First-principles data

## Mn$_3$Fe$_2$O$_8$ (#12)
r2SCAN+U results
volume: 10.8 Å3/atom

## SnP$_2$Se$_3$S$_3$ (#146)
HSE06+D3 results
magnetic moment per atom: 0.00 Bohr magnetons per atom

## Fe2OF3 (P21)
r2SCAN+U results
crystallographic density D$_x$: 4.40 g/cm^3
formation energy ΔE$_{cp}$ relative to the most competing phases: 33 meV/atom

## MoReC (#186)
DFT-PBE results
formation energy from the elements: 0.02 eV per atom